Simulation summary

orthorhombic Ba2Rh2Sn (Immm) / r2SCAN+rVV10 / enthalpy of formation: -0.45 eV/atom
C14 MgZn2 / r2SCAN / enthalpy of formation: -0.17 eV/atom [measured: formation enthalpy -32.7 kJ/mol, or -0.113 eV/atom (MgZn2 type (C14), 298 K)]
Ba3Ge2B6O16 (P-1) / r2SCAN+rVV10 / enthalpy of formation: -2.74 eV/atom
rhombohedral Rh3S8 (R-3) / r2SCAN / enthalpy of formation: -0.49 eV/atom